First-principles data

With HSE12s, we obtain for the (010) surface of K2VCl3F (Immm) (9.8 Å film) (remark: not the ground state) a net moment of 0.43 μB per atom.
Calculations on a (10-10)-oriented surface of YAgSn (P6₃mc) (film thickness 8.1 Å) with SevenNet-0 (machine-learned potential) yield a surface energy of 1.11 J/m².
Calculations on the (10-10) surface of La2Pd6Al (P-3m1) (5.0 Å film) with r²SCAN yield a surface energy of 1.21 J/m².
Calculations on the (100) surface of NaAuO2 (Cmcm) (7.2 Å film) with r²SCAN yield a theoretical band gap of 1.20 eV.